According to HSE06, the point defect Mg_Si in zinc-blende SiC (3C polytype, charge +1, spin 3/2, about Td symmetry, nucleus: C with 4 Si at 1.88 to 1.89 Å, 5.97 Å from the atom with the most spin, mean of 12 alike) has a ¹³C isotropic hyperfine parameter a_iso of 0.50 MHz, a b(¹³C) (where A∥ = a + 2b) of 0.41 MHz, an integrated spin magnetization in the atom's Voronoi volume of 0.010 electrons and a local p-channel spin population (PAW-sphere projection) of 0.006 electrons.
According to PBEsol on HSE06 geometries, the point defect Zn_C in cubic C [Fd-3m] (charge 0, spin 1, about C2v symmetry, nucleus: C with 4 C at 1.49 to 1.56 Å, 1.49 Å from the atom with the most spin, mean of 4 alike) has a ¹³C isotropic hyperfine parameter a_iso of -5.01 MHz, a b(¹³C) (where A∥ = a + 2b) of 1.16 MHz and an integrated spin magnetization in the atom's Voronoi volume of 0.013 electrons.